DFT results

ωB97M-V//ωB97X-D3(BJ) run on gaseous ScH2(NH2), name: amidodihydridoscandium finished: ΔE for cation relaxation from the neutral equilibrium structure to a rearranged structure = -2.96 eV, change in anion energy upon geometry optimization from the neutral structure = -0.17 eV
r2SCAN + transition-state theory run on oxygen vacancy in amorphous In–Ga–Zn–O (In:Ga:Zn = 1:2:1), 171-atom sample no. 5 (remark: a learned potential made the glass; not checked against measurements; corrected for the glass's own relaxation) finished: log D (base 10, D in cm²/s) for the +2 charge state at 100 °C = -22.3, log D (base 10, D in cm²/s) for the +2 charge state at 200 °C = -17.9, log D (base 10, D in cm²/s) for the +2 charge state at 300 °C = -15.0, log D (base 10, D in cm²/s) for the +2 charge state at 400 °C = -12.9
r2SCAN meta-GGA run on amorphous InGaZnO_x (In/Ga/Zn molar ratio 1/3/6), O atom (bonded to 2 Ga and 1 Zn; 2.87 Å from the defect) at an O vacancy holding one H (charge +1; as H on metal; the missing O was bonded to 1 In, 2 Ga and 1 Zn; nearest metals Ga at 1.8 Å, Zn at 1.9 Å, In at 2.6 Å, Ga at 2.9 Å and Ga at 3.3 Å) (remark: not checked against measurements; a learned potential made the glass; includes a lasting rearrangement of the glass; without the cell's charged background, about 0.2 eV higher per unit of positive charge; with the core hole its sign may differ) finished: O 1s binding energy shift in the initial-state approximation, relative to the O mean in the pristine film = -0.09 eV, initial-state O 1s core-level binding energy shift relative to the same atom in the defect-free structure = -0.01 eV
DD-r2SCAN run on gallium arsenide (GaAs), As-on-Ga antisite defect, net spin 1 μB at charge +1 and 0 μB at charge 0 (remark: this level is far from its measurements) finished: trap level E_t − E_v (+1/0) = 0.82 eV, donor ionization energy (+1/0) = 0.53 eV
scalar-relativistic r2SCAN run on isolated neutral Sn–Te diatomic system, lowest electronic state found, spin-unrestricted (remark: spin-contaminated, so the true ground state's may differ) finished: number of unpaired electrons (n_α − n_β) at r = 0.6 Å = 2
PBE0-D3(BJ)/SMD//B3LYP-D4 run on Si–O bond rupture on acid hydrolysis of Si(OCH3)2(CH2CH2CH3)-OCH3 with H3O⁺ in aqueous medium, 3 further explicit waters, etchant at 1 mol/L, associative path (remark: this method missed its lab check; probably too high, as the hydronium must stay beside the bond) finished: free energy of the pre-reaction complex with respect to the isolated reactants at 25 °C = 15.0 kJ mol⁻¹, activation free energy from the separated reactants to the first transition state (Si–O bond formation) at 25 °C = 90.3 kJ mol⁻¹, free energy of the adduct intermediate relative to the isolated reactants at 25 °C = 75.5 kJ mol⁻¹, Gibbs free energy ΔG at 25 °C of the second transition state, in which the Si–O bond breaks and H is transferred, referenced to infinitely separated reactants = 78.6 kJ mol⁻¹, G_rel of the product complex (25 °C, reference: infinitely separated reactants) = 18.7 kJ mol⁻¹
r2SCAN+rVV10 run on Cu (111), bare, NH3 adsorbed on a full inhibitor layer of aniline (bound by aniline → C6H6N* + ½ H2; 5.4 per nm²), 1.48 nm² cell (remark: the reference surface relaxed to a lower form) finished: closest N···Cu contact, N of the molecule to Cu of the surface = 1.98 Å, closest H···N contact, H of the molecule to N of the surface = 2.23 Å, net molecular charge in the adsorbed state (Bader partitioning) = 0.11 e
r2SCAN+rVV10 run on hydroxylated ZrO2(-111) in the monoclinic phase, with 4.5 bridging OH/nm², reaction Zr(NMe2)4 → Zr(NMe2)3* + NMe2* (Zr(NMe2)4 = tetrakis(dimethylamido)zirconium) at a full inhibitor layer of acetic acid (bound by AcOH + OH* → C2H3O2* + H2O; 4.5 per nm²), less one molecule per cell,, 1.33 nm² cell (remark: not checked against measurements; from a constrained structure, not a true saddle) finished: transition-state energy relative to the separated reactants = -0.23 eV, E_a from the adsorbed state = 0.89 eV, transition-state destabilization by the inhibitor (positive if raised), inhibited minus uninhibited surface at their respective best sites = 1.41 eV
rev-vdW-DF2 in Quantum ESPRESSO on VASP's geometries run on a parallel bilayer of WS2 midway between AbA BcB and AbA CaC stacking, sites lettered from the bottom, anions in capitals (remark: not checked against measurements; sensitive to the choice of valence shells) finished: total energy minus that of the AbA BcB stacking sequence = 14.90 meV per unit cell
RPBE//rev-vdW-DF2 run on cyclo[C(CHCH3)CHCHCHCHCH]* + O* → cyclo[C(CHCH2)CHCHCHCHCH]* + OH* on Ru(10-11) (remark: not checked against measurements) finished: reaction energy with each species adsorbed separately = 0.26 eV
PBE0-D3(BJ)//ωB97X-D3(BJ) run on the gas-phase addition Nb((CH3)3CN)(N(CH3)2)3 + NH3 → Nb((CH3)3CNH)(N(CH3)2)3(NH2) (remark: not checked against measurements) finished: enthalpy of reaction at 298 K = -11.3 kJ mol⁻¹
r2SCAN+rVV10//rev-vdW-DF2 run on *TiH(NH2) → *Ti(NH2) + *H on the N/Ti-terminated TiN(100) facet (remark: this method puts whole depositions too far uphill) finished: reaction energy with each species adsorbed separately = 1.27 eV
r2SCAN-D4//ωB97X-D3(BJ) run on gas-phase reaction Al(CH3)3 + Si(NH2)4 → Al(CH3)2(NH2) + Si(CH3)(NH2)3, second reactant: a molecular model of an amino group; surface modeled: silicon nitride (remark: not checked against measurements) finished: activation enthalpy ΔH‡ at 298 K for the singlet pathway from isolated reactants = 21.0 kJ mol⁻¹
RPBE//rev-vdW-DF2 run on NiAl(110) slab with Al/Ni termination and a NH adsorbate layer, 0.94 nm² cell (remark: not checked against measurements; the surface itself rearranges; at best metastable in rev-vdW-DF2) finished: E_form per adsorbate (mean, 13.8 nm⁻², reference states NH3(g), H2(g)) = 0.67 eV
ωB97M-V without VV10//ωB97X-D3(BJ) run on gaseous In(O)Me, name: methyloxoindium (remark: not checked against measurements) finished: orientationally averaged static electronic polarizability = 7.91 Å3
r2SCAN+rVV10 run on orthorhombic (oIII, Pca2_1) Hf0.25Zr0.75O2 with 3.12% of its oxygen sites left vacant without charge compensation, stress-free, one quasi-random Zr24Hf8O62 cell finished: ρ = 7.125 g/cm3, ω_eff of the polar phonons = 313 1/cm